## Ti3Ru8Al5 in I4mm, No. 107, Ge dopant on an Al site (GeAl) (site 1 of 5), on 1 of 10 sublattice sites
PBEsol results
density of states within about 0.4 eV of the Fermi level: 0.646 states/eV per atom

## SrCaCu2Cl8 in I422
PBEsol results
density of states within about 0.4 eV of the Fermi level: 0.241 states/eV per atom
spin polarisation near the Fermi level: -4.24 %
largest spin moment on one atom: 0.449 μB
energy of mixing from SrCuCl4 and CaCuCl4 in the I4/mcm structure: 1.648 meV/atom

## BaMgAl in P4/nmm, No. 129
PBEsol results
density of states within about 0.4 eV of the Fermi level: 0.791 states/eV per atom

## Ti5Al2C3 in R-3m, Na substituting for Ti (site 3 of 3), 1 in 20
r2SCAN results
density of states within about 0.4 eV of the Fermi level: 0.393 states/eV per atom

## TiTa3V8 in P3m1, neutral Ta vacancy (next to 1 Ta, 3 Ti and 12 V), 36-atom cell
r2SCAN results
density of states within about 0.4 eV of the Fermi level: 1.152 states/eV per atom

## TiNbV4 in F-43m, No. 216
optB88-vdW results
density of states within about 0.4 eV of the Fermi level: 1.596 states/eV per atom

## Pd2NiIn3 in P4/mmm, No. 123
r2SCAN-L results
density of states within about 0.4 eV of the Fermi level: 0.385 states/eV per atom

## Mg5AgIn4 in P4/mmm, No. 123, neutral Ag vacancy (VAg), 40-site supercell
r2SCAN results
remark: doubtful
density of states within about 0.4 eV of the Fermi level: 0.322 states/eV per atom